DFT results

- Pr₄O₄(AsO₄)Br [#84]: r2SCAN shifted to the HSE06 gap n(0) 1.93, high-frequency dielectric constant 3.74, n(589 nm) 1.97, long-wavelength refractive-index anisotropy 0.038, birefringence at a wavelength of 589 nm 0.041, Abbe number Vd 41
- Cu2TeBr6 [R-3]: r2SCAN+rVV10 shifted to the HSE06 gap n(0) 2.59, high-frequency dielectric constant 6.73, n(589 nm) 3.14, long-wavelength refractive-index anisotropy 0.297, birefringence at a wavelength of 589 nm 0.589, E_onset (direct absorption, α = 1/μm) 2.40 eV